Calculations on LaVN₂ (10-10) in P3₁21 (6.4 Å film) with r2SCAN (remark: doubtful) yield a WF of 3.21 eV.

With PBEsol, we obtain for the (11-20) surface of Mg2InN in P63/mmc (8.0 Å film) a WF of 3.87 eV.

With r²SCAN+D3(BJ), we obtain for a free-standing 2D crystal of NbS₂ in P-6m2 (2 layers) a WF of 6.26 eV.

Calculations on the (001) surface of Ti2AlO5 in Cmcm (4.8 Å film) with PBEsol yield a WF of 3.48 eV.

Calculations on Ni₄ZnAl (100) in C2/m (11.5 Å film) with HSE06 yield a WF of 4.26 eV.

With r2SCAN, we obtain for KRh₂P₂ (101) in I4/mmm (3.7 Å film) a WF of 4.23 eV.

With r²SCAN+D3(BJ), we obtain for Au₂AgAl (110) in P4/mmm (6.6 Å film) a WF of 4.60 eV.

With PBEsol, we obtain for Ca₄Al₂N (110) in I4₁/amd (6.8 Å film) a WF of 2.77 eV.